PBEsol predicts that PbSiGe2 [P3m1] has a lattice parameter a of 4.170 Å, a lattice parameter c of 6.921 Å, a ρ_calc of 6.062 g/cm^3, a mean NN distance of 2.492 Å and a separation of the closest pair of atoms of 2.413 Å.

HSE06@PBE predicts that AlB5N6 [Cm] has a calculated maximum bandgap in the neighbourhood of the Fermi energy of 3.852 eV and a calculated energy of the lowest unoccupied state relative to the highest occupied state of 3.852 eV.

PBEsol predicts that ordered Sc0.75In0.25N [C2/m] has a calculated energy band gap of 0.9 eV.

PET-OMat-S (machine-learned potential) gives the La_Y defect (site 2 of 2) in ordered YTa0.5Nb0.5O4 [C2] (site fraction 1/4) a substitution energy E_sub of 0.3 eV.

r2SCAN predicts that AuSb2 [Pa-3] has a lattice parameter a of 6.731 Å. Measurements on AuSb2 (Pa-3) find a = 6.65 Å (C2 (pyrite type), diffraction).

PBEsol predicts that a (010)-oriented surface of ordered Sc0.75Al0.25N [C2/m] (6.2 Å thick film) has an ionization potential (IP) of 3.5 eV.

PBEsol gives Pt2Rh [P-3m1] a density of states N(E) averaged over approximately E_F ± 0.2 eV of 1.908 states/eV per atom and an average band velocity magnitude at E_F of 3.530 10⁵ m/s.

PBEsol gives a (110)-oriented surface of L10 TiAl (8.0 Å thick film) a workfunction of 4.1 eV.

r2SCAN predicts that a (11-20)-oriented surface of BaCd2P2 [P-3m1] (8.9 Å thick film) has an electron affinity χ of 2.9 eV.

r2SCAN+D3(BJ) predicts that La3LuO6 [Cm] has a calculated energy band gap of 4.3 eV.

r2SCAN+SOC gives the Al_Si defect (next to 1 Ge and 3 Si) in ordered Ge0.25Si0.75 [P2/m] (site fraction 1/24) (remark: doubtful: it includes the strain energy of another functional's geometry) a substitution energy E_sub of 0.8 eV.

LDA gives the As_Si defect (10-fold site) in CoNiSi4 [R-3m] (x_As = 25%) a lattice parameter a of 3.827 Å, a lattice parameter c of 18.82 Å, an average distance from the dopant site to its 10 nearest neighbors of 2.589 Å and a volume change per atom of 6.511 %.

PBEsol predicts that the neutral P_i defect in ordered Ta0.25Nb0.75P [P1] (cell size N_atoms = 24) has a maximum host-atom displacement Δr_max of 0.308 Å.

PW91 predicts that a (010)-oriented surface of ordered Mg0.25Cd0.25Zn0.5O [Amm2] (8.0 Å thick film) (remark: doubtful: it includes the strain energy of another functional's geometry) has a surface energy per unit area of 2.1 J/m2.

LDA predicts that a (010)-oriented surface of ordered Sc0.5In0.5N [C2/m] (6.4 Å thick film) has an electron affinity χ of 4.3 eV.

PBE gives the neutral V_Al defect (site 5 of 8) in ordered AlP0.875As0.125 [R3m] (cell size N_atoms = 48) (remark: doubtful: the moment doesn't fit the electron count, so bands are partly filled on this k-mesh) a calculated maximum bandgap in the neighbourhood of the Fermi energy of 0.858 eV and a calculated energy of the lowest unoccupied state relative to the highest occupied state of 0.000 eV.